DFT results

rhombohedral GaAl3 (R-3m, rhombohedral), spin-orbit: if heavy | DFT-r2SCAN | α²F-weighted log-average phonon energy from r2SCAN, including any correction for SOC 18.6 meV | r2SCAN London penetration depth λ_L in the clean limit, including any SOC correction 21 nm | coherence length ξ of the defect-free superconductor from r2SCAN, with any correction for spin-orbit interaction 688 nm | r2SCAN pairing gap variation over the Fermi surface, with spin-orbit correction if any 39 % | r2SCAN λ⟨ω²⟩ with spin-orbit correction where applied 318 meV²
cubic V6GeAs (Pm-3, cubic), spin-orbit: if heavy | DFT-r2SCAN | α²F-weighted log-average phonon energy from r2SCAN, including any correction for SOC 24.7 meV | r2SCAN London penetration depth λ_L in the clean limit, including any SOC correction 83 nm | coherence length ξ of the defect-free superconductor from r2SCAN, with any correction for spin-orbit interaction 12 nm | r2SCAN pairing gap variation over the Fermi surface, with spin-orbit correction if any 45 % | r2SCAN λ⟨ω²⟩ with spin-orbit correction where applied 658 meV²
rhombohedral Sc2Tc3Si (R-3m, rhombohedral), spin-orbit: if heavy | DFT-r2SCAN | α²F-weighted log-average phonon energy from r2SCAN, including any correction for SOC 20.0 meV | clean-limit London penetration depth 49 nm | coherence length ξ of the defect-free superconductor from r2SCAN, with any correction for spin-orbit interaction 1281 nm | r2SCAN λ⟨ω²⟩ with spin-orbit correction where applied 210 meV²
rhombohedral K3Sr2P (R-3m, rhombohedral), spin-orbit: if heavy | DFT-r2SCAN | α²F-weighted log-average phonon energy from r2SCAN, including any correction for SOC 6.9 meV | λ⟨ω²⟩ 21 meV²
AlB2-type niobium diboride, spin-orbit: if heavy | DFT-r2SCAN | α²F-weighted log-average phonon energy from r2SCAN, including any correction for SOC 30.1 meV | r2SCAN London penetration depth λ_L in the clean limit, including any SOC correction 31 nm | coherence length ξ of the defect-free superconductor from r2SCAN, with any correction for spin-orbit interaction 53 nm | r2SCAN pairing gap variation over the Fermi surface, with spin-orbit correction if any 50 % | r2SCAN λ⟨ω²⟩ with spin-orbit correction where applied 1533 meV²
cubic Ca3CdO (Pm-3m, cubic), spin-orbit: if heavy | DFT-r2SCAN | α²F-weighted log-average phonon energy from r2SCAN, including any correction for SOC 12.2 meV | r2SCAN λ⟨ω²⟩ with spin-orbit correction where applied 76 meV²
tetragonal CuSiP2 (I-42d, tetragonal), spin-orbit: if heavy | DFT-r2SCAN | α²F-weighted log-average phonon energy from r2SCAN, including any correction for SOC 15.6 meV | r2SCAN London penetration depth λ_L in the clean limit, including any SOC correction 64 nm | coherence length ξ of the defect-free superconductor from r2SCAN, with any correction for spin-orbit interaction 93 nm | r2SCAN pairing gap variation over the Fermi surface, with spin-orbit correction if any 34 % | r2SCAN λ⟨ω²⟩ with spin-orbit correction where applied 496 meV²
VB3 (R-3m), spin-orbit: if heavy | DFT-r2SCAN | α²F-weighted log-average phonon energy from r2SCAN, including any correction for SOC 43.6 meV | r2SCAN London penetration depth λ_L in the clean limit, including any SOC correction 67 nm | coherence length ξ of the defect-free superconductor from r2SCAN, with any correction for spin-orbit interaction 61 nm | r2SCAN pairing gap variation over the Fermi surface, with spin-orbit correction if any 55 % | r2SCAN λ⟨ω²⟩ with spin-orbit correction where applied 1775 meV²
trigonal Mg6GaSi2 (P-3m1, trigonal), spin-orbit: if heavy | DFT-r2SCAN | α²F-weighted log-average phonon energy from r2SCAN, including any correction for SOC 19.9 meV | r2SCAN λ⟨ω²⟩ with spin-orbit correction where applied 137 meV²
B1 zirconium(III) nitride, spin-orbit: if heavy | DFT-r2SCAN | α²F-weighted log-average phonon energy from r2SCAN, including any correction for SOC 29.4 meV | r2SCAN London penetration depth λ_L in the clean limit, including any SOC correction 30 nm | coherence length ξ of the defect-free superconductor from r2SCAN, with any correction for spin-orbit interaction 56 nm | r2SCAN pairing gap variation over the Fermi surface, with spin-orbit correction if any 46 % | r2SCAN λ⟨ω²⟩ with spin-orbit correction where applied 1221 meV²
rhombohedral Sc2Tc3Ni (R-3m, rhombohedral), spin-orbit: if heavy | DFT-r2SCAN | α²F-weighted log-average phonon energy from r2SCAN, including any correction for SOC 18.5 meV | r2SCAN London penetration depth λ_L in the clean limit, including any SOC correction 46 nm | coherence length ξ of the defect-free superconductor from r2SCAN, with any correction for spin-orbit interaction 199 nm | r2SCAN pairing gap variation over the Fermi surface, with spin-orbit correction if any 77 % | r2SCAN λ⟨ω²⟩ with spin-orbit correction where applied 232 meV² | pair-breaking current density in the absence of defects 24 MA/cm²
Ti2RuRh (Fm-3m), spin-orbit: if heavy | DFT-r2SCAN | α²F-weighted log-average phonon energy from r2SCAN, including any correction for SOC 15.4 meV | r2SCAN London penetration depth λ_L in the clean limit, including any SOC correction 57 nm | coherence length ξ of the defect-free superconductor from r2SCAN, with any correction for spin-orbit interaction 52 nm | r2SCAN pairing gap variation over the Fermi surface, with spin-orbit correction if any 52 % | r2SCAN λ⟨ω²⟩ with spin-orbit correction where applied 245 meV²
Nb4C2NCl2 (P-3m1), spin-orbit: if heavy | DFT-r2SCAN | α²F-weighted log-average phonon energy from r2SCAN, including any correction for SOC 20.5 meV | r2SCAN London penetration depth λ_L in the clean limit, including any SOC correction 80 nm | coherence length ξ of the defect-free superconductor from r2SCAN, with any correction for spin-orbit interaction 15 nm | r2SCAN pairing gap variation over the Fermi surface, with spin-orbit correction if any 52 % | r2SCAN λ⟨ω²⟩ with spin-orbit correction where applied 933 meV²
tetragonal Ba6O5 (P4/mmm, tetragonal), spin-orbit: if heavy | DFT-r2SCAN | α²F-weighted log-average phonon energy from r2SCAN, including any correction for SOC 10.7 meV | clean-limit London penetration depth 106 nm | coherence length ξ of the defect-free superconductor from r2SCAN, with any correction for spin-orbit interaction 1104 nm | r2SCAN λ⟨ω²⟩ with spin-orbit correction where applied 116 meV²
hexagonal Mg6B2N (P-6m2, hexagonal), spin-orbit: if heavy | DFT-r2SCAN | α²F-weighted log-average phonon energy from r2SCAN, including any correction for SOC 40.9 meV | r2SCAN London penetration depth λ_L in the clean limit, including any SOC correction 62 nm | coherence length ξ of the defect-free superconductor from r2SCAN, with any correction for spin-orbit interaction 91 nm | r2SCAN pairing gap variation over the Fermi surface, with spin-orbit correction if any 376 % | r2SCAN λ⟨ω²⟩ with spin-orbit correction where applied 1456 meV²
cubic ScNb3N3 (Pm-3m, cubic), spin-orbit: if heavy | DFT-r2SCAN | α²F-weighted log-average phonon energy from r2SCAN, including any correction for SOC 26.5 meV | r2SCAN London penetration depth λ_L in the clean limit, including any SOC correction 47 nm | coherence length ξ of the defect-free superconductor from r2SCAN, with any correction for spin-orbit interaction 324 nm | r2SCAN pairing gap variation over the Fermi surface, with spin-orbit correction if any 83 % | r2SCAN λ⟨ω²⟩ with spin-orbit correction where applied 685 meV²
hexagonal Zr2Mo3Al (P63/mmc, hexagonal), spin-orbit: if heavy | DFT-r2SCAN | α²F-weighted log-average phonon energy from r2SCAN, including any correction for SOC 18.2 meV | r2SCAN London penetration depth λ_L in the clean limit, including any SOC correction 53 nm | clean-limit coherence length 182 nm | r2SCAN pairing gap variation over the Fermi surface, with spin-orbit correction if any 76 % | r2SCAN λ⟨ω²⟩ with spin-orbit correction where applied 225 meV²
orthorhombic YTc4Si2 (Cmmm, orthorhombic), spin-orbit: if heavy | DFT-r2SCAN | α²F-weighted log-average phonon energy from r2SCAN, including any correction for SOC 20.5 meV | r2SCAN London penetration depth λ_L in the clean limit, including any SOC correction 65 nm | coherence length ξ of the defect-free superconductor from r2SCAN, with any correction for spin-orbit interaction 35 nm | r2SCAN pairing gap variation over the Fermi surface, with spin-orbit correction if any 49 % | r2SCAN λ⟨ω²⟩ with spin-orbit correction where applied 484 meV² | thermodynamic critical field H_c at 0 K 111 mT
orthorhombic La2Y (Cmcm, orthorhombic), spin-orbit: if heavy | DFT-r2SCAN | α²F-weighted log-average phonon energy from r2SCAN, including any correction for SOC 6.7 meV | r2SCAN London penetration depth λ_L in the clean limit, including any SOC correction 114 nm | coherence length ξ of the defect-free superconductor from r2SCAN, with any correction for spin-orbit interaction 21 nm | r2SCAN pairing gap variation over the Fermi surface, with spin-orbit correction if any 24 % | r2SCAN λ⟨ω²⟩ with spin-orbit correction where applied 75 meV²
tetragonal ZrNb3O (P4/nmm, tetragonal), spin-orbit: if heavy | DFT-r2SCAN | α²F-weighted log-average phonon energy from r2SCAN, including any correction for SOC 15.7 meV | clean-limit London penetration depth 48 nm | coherence length ξ of the defect-free superconductor from r2SCAN, with any correction for spin-orbit interaction 35 nm | r2SCAN pairing gap variation over the Fermi surface, with spin-orbit correction if any 43 % | r2SCAN λ⟨ω²⟩ with spin-orbit correction where applied 363 meV²
LaB (Cmcm), spin-orbit: if heavy | DFT-r2SCAN | α²F-weighted log-average phonon energy from r2SCAN, including any correction for SOC 14.7 meV | r2SCAN London penetration depth λ_L in the clean limit, including any SOC correction 53 nm | coherence length ξ of the defect-free superconductor from r2SCAN, with any correction for spin-orbit interaction 242 nm | r2SCAN pairing gap variation over the Fermi surface, with spin-orbit correction if any 80 % | r2SCAN λ⟨ω²⟩ with spin-orbit correction where applied 436 meV²